Computed values

At the r2SCAN+rVV10 level, CuI-V shows a total magnetic moment per atom of 0.0 μB/atom.

According to r2SCAN, tetragonal iron ruthenium phosphide Fe2RuP (I-4, no. 82) has a V/N of 12 Å^3/atom.